| Formula | Space group | Theory | Energy per atom referenced to the Pnc2 structure [meV atom⁻¹] |
|---|---|---|---|
| VOF₃ | P4̄2₁m, tetragonal | PBE+D3(BJ) | -106.6 |
| AlTaO₄ | P2/c, monoclinic | GGA-PBEsol | -28.97 |